an isolated pair of neutral Mn and Ni atoms, lowest electronic state found, relative to the separate atoms by scalar-relativistic CCSD(T) (remark: not checked against measurements) => pair interaction energy at an interatomic distance of 0.7 Å 321.2 eV, pair interaction energy at an interatomic distance of 0.8 Å 187.1 eV, pair interaction energy at an interatomic distance of 0.9 Å 111.2 eV, pair interaction energy at an interatomic distance of 1 Å 66.26 eV, pair interaction energy at an interatomic distance of 1.1 Å 39.73 eV, pair interaction energy at an interatomic distance of 1.2 Å 24.57 eV
Al(N(CH3)2)(ads) → Al(ads) + N(CH3)2(ads) on Mo(321) by r2SCAN+rVV10//rev-vdW-DF2 (remark: the same calculation in rev-vdW-DF2 missed its lab check) => Ea from the adsorbed reactant 0.63 eV
t-KNbO3(001) (space group P4mm) between Rh-terminated RhAl(001) electrodes in short circuit, 17 cation planes thick, ending in KO, CsCl-type RhAl strained to fit the film, abrupt single-domain model, planes counted from the interface that the polarization points away from by r2SCAN+rVV10 (remark: not checked against measurements; the electrode is strained by up to 5.6%) => layer-projected DOS at the Fermi energy, cation layer 13 7.5e-06 per eV per cation, layer-projected DOS at the Fermi energy, cation layer 14 0.0012 per eV per cation, layer-projected DOS at the Fermi energy, cation layer 15 0.00029 per eV per cation, layer-projected DOS at the Fermi energy, cation layer 16 0.029 per eV per cation, layer-projected DOS at the Fermi energy, cation layer 17 0.056 per eV per cation
Rh (rhodium metal) (Fm-3m), rhenium on a rhodium site at a coherent twin boundary (CTB) on (111) by DFT-r2SCAN (remark: not checked against measurements) => E_seg at the site nearest the fault plane, negative for binding -0.069 eV, minimum segregation energy among sites near the fault, negative if attractive -0.075 eV
T-phase (P42/nmc) HfO2 (101) film with 6 layers of metal ions and vacuum on both sides, indexed on a 3.6 × 3.6 × 5.2 Å cell, bare, doped with 2 In for Hf and 1 O vacancy per 45 Å² cell, dopants in the outermost cation layer by r2SCAN on r2SCAN+rVV10 geometries (remark: the same calculation in r2SCAN+rVV10 missed its lab check; includes the doped film's leaving its phase; the doped film is only metastable with the dopants in the middle) => segregation energy from the film's middle (negative if favorable) -1.547 eV per In
electron-attachment-induced cleavage of vapor-phase COBr into neutral CO and the atomic bromine anion by ωB97M-V//ωB97X-D3(BJ) (remark: not checked against measurements) => thermochemical threshold Eth(0 K) -3.38 eV
clean Si(001)-(2×1) capped with a single atomic layer of As, reaction Si (adatom) + As (top layer) → Si (top layer) + As (adatom) (incorporation of an adatom), 2.36 nm² cell by HSE06-D3(BJ)//r2SCAN+rVV10 (remark: not checked against measurements) => ΔE_inc (negative if favourable) 0.09 eV
amorphous AlF3, reaction Al* + 3 F* + 2 Zn(C2H5)2(g) → Al vacancy + AlF(C2H5)2(g) + 2 ZnF(C2H5)(g) at a top Al atom (originally bonded to 5 F), 1.39 nm² cell by rev-vdW-DF2//r2SCAN+rVV10 (remark: r2SCAN+rVV10 missed its lab check on which materials etch; one site of one small amorphous model) => energy change of the overall reaction per etched atom 4.96 eV
gaseous ScEtCl2, name: dichloro(ethyl)scandium by binary-encounter-Bethe (BEB) theory on Hartree-Fock orbitals with an ωB97M-V threshold (remark: not checked against measurements; Hartree-Fock's electronic state may differ from DFT's) => peak electron-impact TICS 14.9 Å², electron energy E_max at peak ionization cross section 72 eV
electron-attachment-induced cleavage of vapor-phase BH3(PH3) into neutral BH2(PH3) and the atomic hydrogen anion by PBE0-D3(BJ)//ωB97X-D3(BJ) (remark: not checked against measurements) => thermochemical threshold Eth(0 K) 3.17 eV
a-InGaZnO (In:Ga:Zn = 10:1:1), In atom (bonded to 5 O; to 6 O without the defect; 2.71 Å from the defect) at an O vacancy (charge +2; the missing O was bonded to 4 In; nearest metals In at 2.1 Å, In at 2.3 Å, In at 2.7 Å, In at 2.9 Å and In at 3.2 Å) by HSE06 on r2SCAN geometries (remark: such values missed their lab check, which had only other elements; a learned potential made the glass) => quadrupole coupling constant C_Q of ¹¹⁵In -141 MHz
LaAl4 intermetallic (I4/mmm), r2SCAN structure by DFT-PBEsol => areal ballistic conductance for transport normal to the (001) plane 0.648 ×10¹⁵ S/m², areal ballistic conductance for transport normal to the (100) plane 0.535 ×10¹⁵ S/m², areal ballistic conductance for transport normal to the (110) plane 0.542 ×10¹⁵ S/m², areal ballistic conductance for transport normal to the (101) plane 0.548 ×10¹⁵ S/m², areal ballistic conductance for transport normal to the (111) plane 0.546 ×10¹⁵ S/m²
a single Ru adatom at a B step (with a triangular microfacet) of Pt(111) by RPBE (remark: the same calculation in r2SCAN+rVV10 missed its lab check on metal adatoms; the program warned about an electronic state) => atomic adsorption energy at the ascending step edge, relative to the free atom (negative if bound) -4.621 eV
amorphous InGaZnO4, O atom (neighbours Zn at 2.03 Å (which has 5 O), In at 2.16 Å (5 O), Zn at 2.17 Å (5 O), In at 2.27 Å (5 O); 2.69 Å from the defect) at interstitial H (charge -1; as H on metal; nearest metals In at 1.9 Å, In at 2.0 Å, Zn at 3.3 Å, Zn at 3.3 Å and Ga at 3.3 Å) by r2SCAN ΔSCF (remark: not checked against measurements; a learned potential made the glass; usually not the lowest form at this charge; without the cell's charged background, about 0.2 eV higher per unit of positive charge) => EB(O 1s) − ⟨EB(O 1s, defect-free film)⟩ -0.89 eV
TiCl4 on AlN(0001) with 75% of top Al sites capped by NH2 and 25% by NH3, coverage 1.00 per nm², intact by r2SCAN+rVV10 (remark: the slab has an unscreened polarization field) => Bader charge on the adsorbate (net, positive for electron loss) -0.03 e, vacuum-level change caused by the adsorbate 0.18 eV
single gas-phase pair of neutral Si and Pd atoms, lowest electronic state found, head-on collision, by centre-of-mass energy by scalar-relativistic MP2 (remark: not checked against measurements) => closest-approach distance at 3000 eV 0.3612 Å
wurtzite AlN alloyed with Mg and Ge at 12.5% and 12.5% of the cation sites, respectively, stress-free, one quasi-random Al36Mg6Ge6N48 cell by r2SCAN+rVV10 => ρ 3.594 g/cc, ω_eff,⊥ of the polar phonons (⊥ c) 639 1/cm, effective frequency of polar phonons polarised along c 593 1/cm
wurtzite GaN (P63mc), Fe on Ga's site next to a vacancy of N, charge +1, spin 5/2, about Cs symmetry, nucleus: Ga with 4 N at 1.94 to 1.96 Å, 3.19 Å from the atom with the most spin, mean of 2 alike by DD-PBE0 on HSE06 geometries (remark: the isotropic part lacks core polarization) => Fermi contact term for ⁶⁹Ga 8.33 MHz, ⁶⁹Ga anisotropic hyperfine parameter b (A∥ = a + 2b) 1.29 MHz
bare Ru(0001), reaction RuCpEt(CO)2 → C9H9O2Ru* + H* (by C-H scission; RuCpEt(CO)2 = dicarbonyl(cyclopentadienyl)(ethyl)ruthenium), 1.01 nm² cell, gas at 10 Pa by transition-state theory on rev-vdW-DF2//r2SCAN+rVV10 (remark: this method missed its lab check on sticking probabilities; a lower path may exist; with estimated vibrations) => Arrhenius activation energy Ea with the adsorbed state as initial state, T = 250 °C 0.06 eV, log10 of the surface reaction rate constant relative to the adsorbed state, k in s⁻¹, T = 250 °C 12.3, log10 of the backward rate constant (s⁻¹) at 250 °C 7.1, log10 of the reactive sticking probability at 250 °C 0.0
loss of one H atom from adsorbed CHOH to the Ir(211) surface, leaving COH* and H* by harmonic transition-state theory on RPBE//rev-vdW-DF2 => 200 °C forward rate constant, log10(k/s⁻¹) 9.5, 300 °C forward rate constant, log10(k/s⁻¹) 10.1, 400 °C forward rate constant, log10(k/s⁻¹) 10.6, log10 of the reverse rate constant in s⁻¹ at 300 °C, per site at unit coverages 4.3
w-AlN:Sc with Sc at 27.1% of cation sites, (0001) film at 0% biaxial strain, one quasi-random Al35Sc13N48 cell, uniform polarization reversal through the layered hexagonal structure by HSE06 on r2SCAN+rVV10 geometries => calculated Eg (at the transition state) 2.77 eV
otherwise clean Si(001)-2×1, band of the Ge-H stretch of GeH bonded to three Si (2 modes per cell) at the reacting site before the step H* + H* → H2(g) (at neighbouring atoms of two dimers in one row (Ge-H and Ge-H)), 2.4 nm² cell by DFT-PBEsol => ω_harm (intensity-weighted mean) 2004 1/cm
Ti2N (P42/mnm), H migration by the interstitial mechanism, no tunneling, in the slowest direction, within the (001) plane by r2SCAN + harmonic transition-state theory (remark: not checked against measurements; rough, as the barrier is comparable to kT) => log10 of the diffusion coefficient in m²/s at 100 °C -19.4, log10 of the diffusion coefficient in m²/s at 400 °C -13.7, log10 of the diffusion coefficient in m²/s at 800 °C -11.1, Arrhenius activation energy Ea of diffusion at 400 °C 0.94 eV, log10 of the diffusion pre-exponential factor D0 (m²/s) at 400 °C -6.7
reaction TiBr4* + SiH3* → TiBr3* + SiH3Br* on Si-terminated TiSi(210) (axes b < c < a) by rev-vdW-DF2 => length of the breaking Ti-Br bond in the transition state 3.58 Å, dTS(Br-Si), forming bond 3.03 Å, magnitude of the TS imaginary frequency with the slab atoms held fixed 60 1/cm, net Bader charge on the adsorbate in the activated complex -1.17 e, ΔZPE‡ (forward) 0.01 eV
bare Cu2O(111), ordered monolayer of the sulfonic acid C18H38O3S (R-SO3H → RSO3* + H*, R = octadecyl, H* on a surface anion) by optB88-vdW on rev-vdW-DF2 geometries (remark: not checked against measurements; a non-stoichiometric surface may be more stable; a small difference, which magnifies errors; at one density or more, not every molecule is bonded to the surface; at one density or more, protons moved, so the layer isn't quite the equation's product; at one density or more, includes a rearrangement of the surface) => ΔE_rxn per additional molecule for a coverage change from 3.23 to 4.84 nm⁻² (exothermic if negative) -3.0 eV
C (carbon) (Fd-3m), Hf_i migration, path: the lowest for long-range travel, charge 0 by DFT-HSE06 (remark: a rival form or path lies close; the same calculation in r2SCAN missed its lab check) => lowest principal value of the migration dipole tensor, P_saddle − ⟨P_ground⟩ with the ground state averaged over its orientations (positive when it dilates the lattice) -44.6 eV, middle principal value of the elastic dipole difference between the transition state and the orientational average of the ground state, positive for expansion 5.2 eV, largest principal value of the saddle-point elastic dipole tensor relative to the orientationally averaged ground-state dipole tensor (positive for lattice expansion) 52.8 eV
polar orthorhombic Hf0.5Zr0.5O2 (space group Pca2₁), (001) film at 0% biaxial strain, one quasi-random Hf16Zr16O64 cell, uniform polarization reversal through the tetragonal structure by r2SCAN+rVV10 => mean anion displacement between the two polarization states, relative to the cations 0.574 Å, path-averaged effective charge of an anion -1.96 e
molecular N2 at an interstitial site in a-In-Zn-O (In:Zn atomic ratio 1:2), at a site beside a void where it rests at charge 0 as an N2 molecule, with N bonded to Zn at 2.07 Å, and N bonded to In at 2.62 Å, Fermi level at the conduction band minimum, against N2 gas by DFT-HSE06 (remark: a learned potential made the glass; not checked against measurements; without dispersion; one site in one model) => E^f (q = 0) 1.49 eV
MgO (Fm-3m), In on Mg's site, charge +1, no free-carrier scattering, 1e20 defects/cm³ by HSE06 (partly with r2SCAN force constants) + T-matrix and Boltzmann transport (remark: the same calculation in r2SCAN missed its lab check on dopants that give free carriers; the defect's scattering is probably a little low) => lattice thermal conductivity at 300 K with a boundary scattering length of 20 nm 16.8 W/m-K, lattice thermal conductivity at 300 K with a boundary scattering length of 100 nm 25.5 W/m-K, lattice thermal conductivity at 300 K with a boundary scattering length of 1000 nm 33.2 W/m-K
stepwise complex formation [SbF4(H2O)]⁻ + F⁻ ⇌ [SbF5]²⁻ + H2O in water by DLPNO-CCSD(T)/CBS//B3LYP-D4 plus ωB97M-V/SMD solvation with no outer waters (remark: the same calculation in ωB97M-V/SMD missed its lab check; the method's mean absolute error on like measurements is 9.5 log units) => log10 of the complex formation constant at 25 °C 8.4
HfI4 on an initially clean (100) surface of TiN, coverage 0.86 per nm², intact by r2SCAN+rVV10 => shortest bond from adsorbate I to surface Ti 2.98 Å, shortest bond from adsorbate Hf to surface N 2.05 Å, largest adsorption-induced change in Hf-I bond length 0.170 Å
Ta (Im-3m), Mo on Ta's site at the top of the slip by 1/2[1-11] on (110) by PBEsol on r2SCAN geometries (remark: not checked against measurements) => E_seg at the site nearest the fault plane, negative for binding 0.213 eV, minimum segregation energy among sites near the fault, negative if attractive 0.003 eV